According to DFT (PBE), hexagonal SrAgBi (space group #194) has a ΔE_f of -0.6 eV per atom.
At the DFT (r2SCAN) level, Ta3Te4 (space group P63/m) shows a ΔE_f of -0.3 eV per atom.
According to PET-OMat-S (machine-learned potential), ScTaFe3Pt3 (space group P-4m2) has a ΔE_f of -0.5 eV per atom.
At the DFT (PBE) level, orthorhombic MoHfS4 (space group #65) (remark: doubtful: it includes the strain energy of another functional's geometry) shows a ΔE_f of -0.9 eV per atom.